Simulation summary

Crystal & System & Method & Remark & E$_{th}$ (thermochemical, 0 K) [eV] \\
\hline
gas-phase dissociative ionization e⁻ + HfCl(OEt) → HfCl⁺ + OEt + 2 e⁻ & - & PBE0-D3(BJ)//ωB97X-D3(BJ) & not checked against measurements; the spin-orbit correction may lower a closed shell slightly too much; a structure keeps a stray imaginary mode & 12.07 \\
e + Sn(GeH$_{3}$)Cl$_{3}$ → Cl + Sn(GeH$_{3}$)Cl$_{2}$+ + 2e (dissociative ionization, gas phase) & - & B2GP-PLYP-D3(BJ)//ωB97X-D3(BJ) & not checked against measurements & 11.13 \\
the gas-phase dissociative electron attachment e⁻ + As(NH2) → As + NH2⁻ & - & CCSD(T)//ωB97X-D3(BJ) & not checked against measurements; a ground state's spin is unsure & 1.77 \\
gas-phase ion-pair formation e⁻ + ZnCl2(NHMe2) → ZnCl2⁻ + HNMe2⁺ + e⁻ & - & PBE0-D3(BJ)//ωB97X-D3(BJ) & not checked against measurements & 7.96 \\
e + InH$_{2}$(NiPr$_{2}$) → H + InH(NiPr$_{2}$)+ + 2e (dissociative ionization, gas phase) & - & r2SCAN-D4//ωB97X-D3(BJ) & not checked against measurements & 8.76 \\
gas-phase dissociative ionization e⁻ + GaH2(NHtBu) → GaH2⁺ + NHtBu + 2 e⁻ & - & r2SCAN-D4//ωB97X-D3(BJ) & not checked against measurements & 10.68 \\
the gas-phase dissociative ionization e⁻ + Ir(PF3) → Ir + PF3⁺ + 2 e⁻ & - & B2GP-PLYP-D3(BJ)//ωB97X-D3(BJ) & not checked against measurements; includes a large, rough spin-orbit shift & 14.04 \\
the gas-phase dissociative electron attachment e⁻ + WSCl3 → WCl3 + S⁻ & - & ωB97M-V//ωB97X-D3(BJ) & not checked against measurements & 2.63 \\
gas-phase dissociative ionization e⁻ + Zn(NHtBu)2 → Zn(NHtBu)⁺ + NHtBu + 2 e⁻ & - & B2GP-PLYP-D3(BJ)//ωB97X-D3(BJ) & not checked against measurements & 10.74 \\
gas-phase reaction e + Si$_{2}$H$_{5}$(NiPr$_{2}$) → SiH$_{3}$⁺ + SiH$_{2}$(NiPr$_{2}$) + 2e & parent molecule: (diisopropylamino)disilane & CCSD(T)//ωB97X-D3(BJ) & not checked against measurements & 11.23 \\
gas-phase dissociative ionization e⁻ + SH(OiPr) → SH⁺ + OiPr + 2 e⁻ & - & r2SCAN-D4//ωB97X-D3(BJ) & not checked against measurements & 12.76 \\
the gas-phase dissociative ionization e⁻ + SiF2(NEt2) → SiF2⁺ + NEt2 + 2 e⁻ & - & ωB97M-V//ωB97X-D3(BJ) & not checked against measurements & 12.61 \\